[DFT (PBE)] In2AlNSb2 (P3m1), neutral In vacancy (3-fold site), 24-atom cell: DOS within ~0.4 eV of EF = 0.308 states/eV per atom
[DFT (PBEsol)] Ga₃AlN₃As (P3m1), neutral Ga vacancy defect (v(Ga)) (next to 3 N), simulation box of 32 atoms: DOS within ~0.4 eV of EF = 0.147 states/eV per atom
[DFT (PBE)] TiMoC (P3m1): DOS within ~0.4 eV of EF = 0.614 states/eV per atom
[r2SCAN meta-GGA] Co₃PdGeSi₃ (R3), Ge-site Zn (Zn(Ge)), 1/4 substitution: DOS within ~0.4 eV of EF = 0.309 states/eV per atom
[r2SCAN+rVV10] Ni8GeSi3 (Pm), Co substituting for Ni (site 5 of 8), 1 in 16: DOS within ~0.4 eV of EF = 0.414 states/eV per atom
[rev-vdW-DF2] NiTeSe (P3m1), neutral H interstitial defect (Hᵢ), simulation box of 27 atoms: DOS within ~0.4 eV of EF = 0.494 states/eV per atom
[optB88-vdW] Cu (Fm3̄m): DOS within ~0.4 eV of EF = 0.319 states/eV per atom, unscreened plasma energy averaged over polarisation directions = 9.242 eV, directionally averaged resistivity–mean free path product = 6.543 10⁻¹⁶ Ω m² [experiment: plasma energy 9.04 eV (unscreened Drude value)]
[DFT (PBEsol)] Ta₃WN₄ (P6̄m2), neutral Ta-on-W antisite (Ta(W)), simulation box of 32 atoms: DOS within ~0.4 eV of EF = 0.217 states/eV per atom
[DFT-LDA] Al₂Cu (P3̄m1), Al-site Zn (Zn(Al)), 12.5% Zn doping: DOS within ~0.4 eV of EF = 0.275 states/eV per atom
[vdW-DF2] NbVMo₂S₈ (P6̄m2): DOS within ~0.4 eV of EF = 0.314 states/eV per atom, spin polarization near the Fermi level = -17.00 %, maximum site-projected spin moment = 1.006 μ_B
[DFT-LDA] PdTiMoS₆ (Cm), S-site Sb (Sb(S)) (site 4 of 6), 1/18 substitution: DOS within ~0.4 eV of EF = 0.315 states/eV per atom
[DFT (PBE)] PtNi₃Si₄ (R3), Si-site Ge (Ge(Si)) (next to 6 Ni, 1 Pt and 6 Si), 25% Ge doping: DOS within ~0.4 eV of EF = 0.389 states/eV per atom